MoS<sub>2</sub>Se<sub>2</sub>Ti [P3m1], neutral Va<sub>Mo</sub> center, 24-atom supercell by HSE06+D3(BJ) (remark: doubtful: the cell, or its vacuum, may be too small for this result) => electronic DOS in a window of about ±0.4 eV centered on the Fermi energy 0.265 states/eV per atom
barium platinum silicide (Ba<sub>2</sub>Pt<sub>5</sub>Si) [I4mm], In<sub>Si</sub> center, 1-in-4 replacement by rev-vdW-DF2 => electronic DOS in a window of about ±0.4 eV centered on the Fermi energy 0.404 states/eV per atom
Sr-Ca-Zn compound SrCa<sub>2</sub>Zn<sub>2</sub> [P4/mbm] by HSE => electronic DOS in a window of about ±0.4 eV centered on the Fermi energy 0.614 states/eV per atom
Ti4Nb4Si5Ge3 [Pm], neutral Nb vacancy (next to 2 Ge, 2 Nb, 6 Si and 2 Ti), 32-atom cell by r²SCAN+SOC => electronic DOS in a window of about ±0.4 eV centered on the Fermi energy 0.557 states/eV per atom
barium copper oxide (Ba<sub>2</sub>CuO<sub>3</sub>) [Immm] by SG4 => electronic DOS in a window of about ±0.4 eV centered on the Fermi energy 0.130 states/eV per atom
Y-Ni-Zn compound YNi<sub>4</sub>Zn<sub>8</sub> [C2/m], neutral C<sub>i</sub> center, 26-atom supercell by r²SCAN+rVV10 => electronic DOS in a window of about ±0.4 eV centered on the Fermi energy 0.446 states/eV per atom
Ru-Fe-Ir compound RuFeIr<sub>4</sub> [Pmmm], neutral Ru<sub>Ir</sub> center (next to 4 Fe, 7 Ir and 1 Ru), 36-atom supercell by r²SCAN => electronic DOS in a window of about ±0.4 eV centered on the Fermi energy 0.941 states/eV per atom, electron spin polarization in an energy window around E<sub>F</sub> -2.59 %, total spin magnetic moment of the cell 15.74 Bohr magnetons, max. atomic spin moment m<sub>s</sub> 3.047 Bohr magnetons
La2Y2Sn2O [I4/mmm] by vdW-DF-C09 => electronic DOS in a window of about ±0.4 eV centered on the Fermi energy 0.802 states/eV per atom